a Si vacancy with added H near the interface of amorphous SiO2 on amorphous InGaZnO4, 1.8 Å into the amorphous SiO2 from interface 1
functional: HSE06 hybrid DFT
remark: one site in one model; a metastable level; includes a wider rearrangement of the stack; this method missed its lab check
ε(+1/0) − E_VBM, a-InGaZnO4: 2.41 eV
ε(0/-1) − E_VBM, a-InGaZnO4: 1.83 eV

N_O near the a-Al2O3/a-InGaZnO4 interface, 6.6 Å from interface 2 on the amorphous InGaZnO4 side
functional: HISS
remark: one site in one model; a metastable level in HSE06; the glass itself may hold the carrier; includes a wider rearrangement of the stack; an unsure charge correction; the same calculation in HSE06 missed its lab check
ε(+5/+4) − E_VBM, a-InGaZnO4: 2.90 eV
ε(+4/+3) − E_VBM, a-InGaZnO4: 3.24 eV

Zn_Hf near the a-HfO2/a-InGaZnO4 interface, within a-HfO2, 5.5 Å beyond interface 2, first shell of 7 O
functional: HSE06 hybrid DFT
remark: one site in one model; a metastable level; involves a charge at which the stack's own anions bond to each other; this method missed its lab check
ε(0/-1) − E_VBM, a-InGaZnO4: 2.24 eV
E_CBM(a-InGaZnO4) − ε(0/-1): 0.38 eV
ε(0/-1) − E_VBM, a-HfO2: 1.86 eV
E_CBM(a-HfO2) − ε(0/-1): 3.70 eV